DFT results

SiC [No. 156]
functional: DFT (PBEsol)
energy difference ΔE with respect to the P63mc phase: 1.02 meV/atom